Computed values

Within r2SCAN, from the optical spectrum, In8Se (I4/mmm, #139) is found to have a plasma energy of the free electrons of 5.85 eV.

Rb2PdF5 (P4/mmm) was studied in r2SCAN meta-GGA, where its density equals 3.97 g/cm³ and its energy above competing phases equals 0 meV/atom.

Within r2SCAN meta-GGA, an YAuIn2(1 1 6) slab (I4/mmm, #139) is found to have a surface energy of 0.95 J/m².

Within r2SCAN meta-GGA, a LaGeH(2 1 1) slab (Pnma, #62) is found to have a work function of 3.32 eV.

Within r2SCAN, Reuss's bound at 300 K, NaGe3P3 (Pmc21) is found to have a Reuss bulk modulus at 300 K by r2SCAN of 28.0 GPa.

Within r2SCAN+rVV10, Ag3TaTe2Se2 (Cmm2, #35) is found to have a volume of 30.5 Å³ per atom.

Y2ZrN3 (I4/mmm, #139) was studied in r2SCAN meta-GGA, where its bulk modulus equals 194 GPa.

Al5As3S3 (Pmm2, #25) was studied in r2SCAN+rVV10, without spin-orbit coupling, averaged at 300 K, over all directions, where its mean hole mass equals 0.422 mₑ.